Simulation summary

Q: What does RPBE//r2SCAN+rVV10 give for the reaction SbH3(g) → SbH2* + H* (dissociative adsorption) at two neighbouring atoms of a step's edge (bare Si and bare Si) on otherwise H-covered Si(001)-(2×1) with SB steps (nonrebonded) (periodic surface cell, 4.73 nm²) (remark: not checked against measurements; a structure isn't fully relaxed; its electronic state is in doubt)?
A: The E_ads before reaction (negative = bound) is 0.15 eV.